Calculated properties

## amorphous In-Ga-Zn-O (In:Ga:Zn = 4:1:1), In atom (bonded to 6 O; 3.71 Å from the defect) at an O vacancy holding one H (charge +1; as H on metal; the missing O was bonded to 4 In; nearest metals In at 2.0 Å, In at 2.1 Å, In at 2.2 Å, In at 2.8 Å and In at 3.7 Å)
DFT (r2SCAN) results
remark: not checked against measurements; a learned potential made the glass; without the cell's charged background, about 0.2 eV higher per unit of positive charge; with the core hole its sign may differ
initial-state In 1s binding energy relative to the average for indium in the defect-free film: -0.36 eV
initial-state ΔBE(In 1s) vs. the same atom without the defect: 0.27 eV

## InGaZnO4 (amorphous), In atom (with a share of the trapped electrons; neighbours O at 2.15, 2.15, 2.22, 2.23 and 2.50 Å; nearest metal In at 2.98 Å; 2.0 Å from the defect) at an O vacancy holding one H (charge -1; as H on metal; the missing O was bonded to 2 Ga and 1 Zn; nearest metals In at 2.0 Å, In at 2.1 Å, In at 2.4 Å, Ga at 2.8 Å and Ga at 3.5 Å)
DFT (r2SCAN) results
remark: not checked against measurements; a learned potential made the glass; it may ionize in a larger cell; metals trap two of the electrons, and in HSE06 such forms are almost never as stable as charge +1; without the cell's charged background, about 0.2 eV higher per unit of positive charge; with the core hole its sign may differ
initial-state In 1s binding energy relative to the average for indium in the defect-free film: 0.14 eV
initial-state ΔBE(In 1s) vs. the same atom without the defect: 0.12 eV

## amorphous In-Ga-Zn-O (In:Ga:Zn = 2:1:2), In atom (neighbours O at 2.03, 2.05, 2.12, 2.23 and 2.43 Å; nearest metal Zn at 3.15 Å; 2.76 Å from the defect) at interstitial H (charge +1; as a hydroxyl; nearest metals Zn at 2.4 Å, Zn at 2.5 Å, In at 2.8 Å, Ga at 3.0 Å and In at 3.1 Å)
DFT (r2SCAN) results
remark: not checked against measurements; a learned potential made the glass; without the cell's charged background, about 0.2 eV higher per unit of positive charge; with the core hole its sign may differ
initial-state In 1s binding energy relative to the average for indium in the defect-free film: 0.46 eV
initial-state ΔBE(In 1s) vs. the same atom without the defect: 0.57 eV

## amorphous In-Ga-Zn-O (In:Ga:Zn = 2:2:1), In atom (with a share of the trapped electrons; neighbours O at 2.10, 2.33, 2.44 and 2.46 Å; nearest metal Zn at 2.66 Å; 3.22 Å from the defect) at interstitial H (charge -1; as a hydroxyl; nearest metals In at 2.5 Å, Zn at 2.5 Å, In at 2.9 Å, Zn at 3.0 Å and In at 3.2 Å)
DFT (r2SCAN) results
remark: not checked against measurements; a learned potential made the glass; metals trap two of the electrons, and in HSE06 such forms are almost never as stable as charge +1; includes a lasting rearrangement of the glass; without the cell's charged background, about 0.2 eV higher per unit of positive charge; with the core hole its sign may differ
initial-state In 1s binding energy relative to the average for indium in the defect-free film: 0.11 eV
initial-state ΔBE(In 1s) vs. the same atom without the defect: -0.05 eV